Calculated properties

Compound  Symmetry  System  Theory  Remark  Workfunction [eV]
TiCrP  P-62m  (10-10) surface, 11.1 Å film  GGA-PBE  doubtful  4.02
Si3C (11-20)  P3m1  d_slab = 5.1 Å  GGA-PBEsol  -  5.18
HfNbO4 (001)  I4_1/a  d_slab = 10.4 Å  r²SCAN  -  3.68
NiCuZn2 (110)  Pmmm  d_slab = 6.3 Å  vdW-DF-C09  -  4.50
PdNiZn2 (110)  Pmmm  d_slab = 6.5 Å  r²SCAN  -  4.72
NbBiCl  P3m1  sheet, 4 layers  SCAN  doubtful  4.02
Heusler LiPd2Ge (110)  Fm-3m  d_slab = 6.4 Å  WC  -  4.07
Li2MnCoAs2 (001)  P-4m2  d_slab = 6.2 Å  LDA  doubtful  3.18
TiHfCN (11-20)  R3m  d_slab = 7.9 Å  GGA-PBE  -  3.29
NbMoN2  P-6m2  (11-20) surface, 4.4 Å film  GGA-PBEsol  -  4.08
WMoGe2Si2  C2/m  (100) surface, 4.0 Å film  GGA-PBEsol  -  4.50
cadmium monoxide  -  two-dimensional (2D) nanosheet  GGA-PBEsol  -  4.41
L11 NiCu  R-3m  (10-10) surface, 5.0 Å film  GGA-PBEsol  -  4.82
HfTa2ZrNbC5  Imm2  (010) surface, 4.5 Å film  GGA-PBEsol  -  3.34
ZnPt  -  slab model of the (001) surface, thickness ~7 Å, Hg replacing the outermost Pt atoms  GGA-PBE  -  4.38
Ti4S4TeSe3  P3m1  two-dimensional (2D) nanosheet, 2-layer stack  PBE+D3(BJ)  -  5.39
W2MoSi6 (001)  Immm  d_slab = 4.8 Å  LDA  -  5.21
TiPtSe3Te  -  I substitutional on Te (I_Te) in a sheet, sublattice concentration 1/6  GGA-PBE  doubtful  4.68
La3Y (0001)  P6_3/mmc  d_slab = 12.0 Å  GGA-PBE  -  3.21
orthorhombic platinum monogermanide (001)  -  d_slab = 12.2 Å  LDA  -  4.85
HfVO4  -  slab model of the (010) surface, film thickness ca. 13 Å, Miller indices {110} in the underlying tetragonal lattice, S substitution at the outermost O positions  r²SCAN  -  5.76
YPb3 (111)  Pm-3m  d_slab = 11.3 Å  GGA-PBE  -  3.71
iridium(IV) oxide (001)  P4_2/mnm  d_slab = 9.5 Å  GGA-PBE  -  4.95
α-ditantalum carbide (10-10)  -  d_slab = 10.7 Å  rev-vdW-DF2  -  3.91